First-principles data

| formula | system | method | remark | −E<sub>ads</sub>, relative to the free atom (positive for stable adsorption) [eV] |
|---|---|---|---|---|
| single Ru adatom on α-cristobalite SiO2(101) with 4.9 F per nm² | unreacted with the surface | r2SCAN+rVV10 | this method missed its lab check | 0.52 |
| single Rh atom adsorbed on the H-passivated Ge(100)-2×1 surface with one H per dimer atom | surface reaction allowed | PBEsol | the same calculation in r2SCAN+rVV10 missed its lab check; it reacts with the surface, and a lower structure may well be missing | 5.10 |
| isolated Ta atom on a single MoS<sub>2</sub> layer | unreacted with the surface | rev-vdW-DF2 | the same calculation in r2SCAN+rVV10 missed its lab check; rests on an intact structure that is metastable against reacting with the surface | 3.13 |
| single Ru adatom on β-Si3N4(10-10) with 4.5 NH2 and 4.5 NH per nm² | unreacted with the surface | PBEsol | the same calculation in r2SCAN+rVV10 missed its lab check; may include a change of the surface itself; rests on an intact structure that is metastable against reacting with the surface | 2.86 |
| single Ir adatom on Si(100)-(2×1), with one OH and one H on each dimer, and every OH on the same side of the row | surface reaction allowed | r2SCAN+rVV10 | this method missed its lab check; an atom lies within the surface; it reacts with the surface, and a lower structure may well be missing | 6.16 |
| Mo monomer on Ag(111) | unreacted with the surface | RPBE | the same calculation in r2SCAN+rVV10 missed its lab check | 1.44 |
| single tantalum adatom on a bare GaAs(110) surface | surface reaction allowed | r2SCAN+rVV10 | this method missed its lab check; it reacts with the surface, and a lower structure may well be missing | 5.32 |
| a single Ru adatom on bare Si0.5Ge0.5(100), with buckled dimers (p(2×2)) | including any reaction with the surface | rev-vdW-DF2 | the same calculation in r2SCAN+rVV10 missed its lab check; it reacts with the surface, and a lower structure may well be missing | 5.37 |
| graphene-supported single Ni adatom | unreacted with the surface | rev-vdW-DF2 | the same calculation in r2SCAN+rVV10 missed its lab check; the program warned about an electronic state | 1.55 |
| single ruthenium adatom on bare TiN(111) ending in Ti | unreacted with the surface | RPBE | the same calculation in r2SCAN+rVV10 missed its lab check; the program warned about an electronic state; the slab's magnetism may be an artefact | 5.99 |
| a single Mn adatom on bare cubic TaN(100), distorted | unreacted with the surface | PBEsol | the same calculation in r2SCAN+rVV10 missed its lab check; rests on an intact structure that is metastable against reacting with the surface; a soft, vacancy-free slab, unlike the real crystal | 2.53 |
| isolated copper atom adsorbed on pristine monoclinic HfO<sub>2</sub>(-111) | unreacted with the surface | r2SCAN+rVV10 | this method missed its lab check | 1.67 |
| a single Sb adatom on monolayer WSe2 | unreacted with the surface | HSE06+D3(BJ)//r2SCAN+rVV10 | the same calculation in r2SCAN+rVV10 missed its lab check | 0.49 |
| a single Bi adatom on monolayer h-BN | unreacted with the surface | PBEsol | the same calculation in r2SCAN+rVV10 missed its lab check | 0.05 |
| single tungsten adatom on a bare AlN(10-10) surface | unreacted with the surface | HSE06+D3(BJ)//r2SCAN+rVV10 | the same calculation in r2SCAN+rVV10 missed its lab check | 3.39 |
| single W atom on pristine α-Al<sub>2</sub>O<sub>3</sub>(0001) | unreacted with the surface | PBEsol | the same calculation in r2SCAN+rVV10 missed its lab check | 2.54 |